Computed values

formula, space group, theory, result, expt.
Ga2SeS4, I4/m, PET-MAD-S 1.6 (machine-learned potential), volume 22.3 Å³/atom, -
PbCrO4 (lead chromate), I4_1/a, DFT-PBEsol, calculated band gap 1.54 eV, PbCrO4 (P21/c): band gap 2.3 eV
Na2PuCl6, C2/m, PET-OMat-S (machine-learned potential), highest zone-centre vibration of the computed cell 281.3 cm⁻¹, -
Hf5Al2N3, R-3m, DFT-r2SCAN, lattice constant a 3.175 Å; lattice constant c 50.85 Å, -